Compound  Space group  Functional  Calculated band gap [eV]
Al1 Fe2 Pa1  Fm-3m, no. 225  HSE06  0.00